HSE06 on r²SCAN+rVV10 geometries gives cubic zinc-blende Al₀.₈₃Sc₀.₁₇N with 4.17% of the cations substituted by Lu (zero pressure, one Al₃₈Sc₈Lu₂N₄₈ SQS) (remark: not checked against measurements) a highest filled level relative to the wurtzite phase's (aligned at the anions) of -0.01 eV and a lowest empty level relative to the wurtzite phase's (aligned at the anions) of -1.01 eV.
optB88-vdW//rev-vdW-DF2 predicts that SiClOH(a) → OH(a) + SiCl(a) at the Si-terminated MoSi₂(112) surface, tetragonal polymorph (remark: the same calculation in rev-vdW-DF2 missed its lab check; the surface itself rearranges) has an activation barrier from the adsorbed reactant of 0.42 eV.
PBE0-D3(BJ) on r²SCAN+rVV10 geometries gives the reaction Si-CH3 + H2O → Si-OH + CH4 of one molecule with one Si-CH3 bond in organosilicate glass (SiCOH) with one methyl group to each Si (modelled as Si22C22O33H66) (mean over 3 typical bonds) (remark: the same calculation in r2SCAN+rVV10 missed its lab check on reaction energies; the glass is a bond-switching model) a reaction energy (from the free gas and the empty glass, with the by-product removed to the gas, negative if favourable) of -1.09 eV.
r²SCAN+rVV10 predicts that cation-anion co-doped m-HfO₂ (P21/c), Al on 3.12% of cation sites, F on 1.56% of anion sites (zero pressure, one Hf₃₁AlO₆₃F SQS) (remark: not checked against measurements) has a Hill bulk modulus of 197 GPa and a Hill shear modulus of 99 GPa.